First-principles data

Task: estimate the r2SCAN ΔSCF result for a Zn atom (with a share of the trapped electrons; neighbours O at 1.95, 1.95 and 2.04 Å; nearest metal Zn at 2.51 Å; 1.44 Å from the defect) at an O vacancy (charge 0; the missing O was bonded to 1 In, 1 Ga and 2 Zn; nearest metals Zn at 1.4 Å, Zn at 1.7 Å, In at 2.3 Å, Ga at 2.7 Å and Ga at 3.1 Å) in a-InGaZnO4 cooled at a rate of 3 × 10¹² K/s (remark: not checked against measurements; a learned potential made the glass; includes a lasting rearrangement of the glass).
Answer: core-level Zn 2p binding-energy shift (relative to its element's mean in the defect-free film) -0.24 eV